First-principles data

Calculations on the (100) surface plane of tetragonal SrFe₂As₂ (Sr-122) [I4/mmm, #139] (d_slab = 6.0 Å) with DFT-r2SCAN yield a WF of 3.71 eV.
Calculations on Mg2Cd2HgTe2Se3 [P1] with DFT-r2SCAN yield a formation energy of -0.82 eV atom⁻¹.